Simulation summary

crystal & space group & theory & result \\
\hline
Ba2ZrTe4 & Pbam & derived from perturbation theory for the dielectric response (r²SCAN) & largest principal refractive index 3.12; largest principal Born charge of Zr 8.49 e \\
HoCuPH & P4/nmm & r2SCAN & density 7.98 g/cm³; energy above competing phases -11 meV/atom; states at Fermi level 0.03 per eV per atom \\